Calculated properties

Compound  Symmetry  Case  Functional  Result
MoGeSi  I4mm  (110) surface plane, d_slab = 11.5 Å  DFT-PBEsol  surface energy 2.2 J/m^2
BiHg3SbS2Cl8  Cm  -  rVV10  atomic volume 27 Å³ per atom
NiPdGe2  P21/m  (010) surface plane, d_slab = 7.1 Å  DFT-PBEsol  WF 4.5 eV
CuAu-ordered InGaSb2  P-4m2  -  DFT (LDA)  mixing energy relative to InSb and GaSb in the F-43m structure 15.49 meV/atom
TaGe2  P6222  (0001) surface plane, d_slab = 13.6 Å  DFT (r2SCAN)  WF 4.4 eV
A15 GaMo3  Pm-3n  aluminum replacing gallium, 1/8 substitution  PET-MAD-S 1.6 (machine-learned potential)  substitution energy E_sub -0.3 eV
sphalerite (ZnS)  -  bromine replacing sulfur, 1/16 substitution  DFT-PBEsol  cell parameter a 5.415 Å; average of the 4 shortest interatomic distances from the doping site 2.633 Å; lattice volume change on a per-atom basis 3.214 %
Cd2PI  P3m1  (11-20) surface, 6.5 Å film  DFT-PBEsol  surface energy 0.3 J/m^2